MnFe2Co2Ni7 [#47] (-1% biaxial strain parallel to (001)) was studied in PET-OMat-S (machine-learned potential), where its E_strained − E_unstrained equals 1.476 meV/atom and its average of the two in-plane principal stresses (tension taken as positive) equals -2.188 GPa.
Within MACE-MPA-0 (machine-learned potential), ordered ScIn0.5Ga0.5O3 [#146] (biaxially strained by -2.25% in the (10-10) plane, cell otherwise fixed) is found to have an E_strained − E_unstrained of 14.50 meV/atom and an average of the two in-plane principal stresses (tension taken as positive) of -9.170 GPa.
Within DFT-PBEsol, BaPbZr2O6 [Pmm2] (-3% biaxial strain in the (001) plane) is found to have an E_strained − E_unstrained of 21.67 meV/atom and an average of the two in-plane principal stresses (tension taken as positive) of -7.286 GPa.
A nanosheet of tungsten disulfide (WS2) (under an in-plane biaxial strain of +3%) was studied in PET-OMat-S+D3(BJ) (machine-learned potential), where its E_strained − E_unstrained equals 26.27 meV/atom and its mean in-plane stress (σxx + σyy)/2 (negative in compression) equals 4.655 N/m.
Within SevenNet-l3i5 (machine-learned potential), ordered Ge0.5Si0.5O2 [#5] (biaxially strained by +1.6% in the (001) plane, cell otherwise fixed) is found to have an E_strained − E_unstrained of 1.757 meV/atom and an average of the two in-plane principal stresses (tension taken as positive) of 1.058 GPa.
Within MEAM (force field), diamond (carbon) (+5.4% [110]/[001] shear strain) is found to have an E_strained − E_unstrained of 23.45 meV/atom and a shearing stress of 24.71 GPa.
ordered Sn0.5Ge1.5SiN4 [#6] (+0.5% biaxial strain parallel to (010)) was studied in MACE-MPA-0+D3(BJ) (machine-learned potential), where its E_strained − E_unstrained equals 0.695 meV/atom and its average of the two in-plane principal stresses (tension taken as positive) equals 1.755 GPa.
Within SevenNet-0+D3(BJ) (machine-learned potential), ordered AlAs0.75Sb0.25 [#8] (biaxially strained by +4.5% in the (010) plane, cell otherwise fixed) is found to have an E_strained − E_unstrained of 43.14 meV/atom and an average of the two in-plane principal stresses (tension taken as positive) of 5.776 GPa.
β-silicon nitride (-0.75% biaxial strain parallel to (10-10)) was studied in PET-OMAD-S (machine-learned potential), where its E_strained − E_unstrained equals 1.633 meV/atom and its average of the two in-plane principal stresses (tension taken as positive) equals -3.379 GPa.
ordered W0.75Mo0.25O3 [#8] (+2.4% strain along the [100] axis, no transverse cell relaxation) was studied in DFT-PBEsol, where its E_strained − E_unstrained equals 5.480 meV/atom and its axial stress under uniaxial loading (tensile positive) equals 5.428 GPa.
Within SevenNet-l3i5 (machine-learned potential), TiVO4 [#119] (-1% biaxial strain parallel to (110)) is found to have an E_strained − E_unstrained of 1.156 meV/atom and an average of the two in-plane principal stresses (tension taken as positive) of -1.652 GPa.
ordered PbHf0.5Ti0.5O3 [#25] (-0.8% biaxial strain parallel to (001)) was studied in DFT-PBE, where its E_strained − E_unstrained equals 0.882 meV/atom and its average of the two in-plane principal stresses (tension taken as positive) equals -1.199 GPa.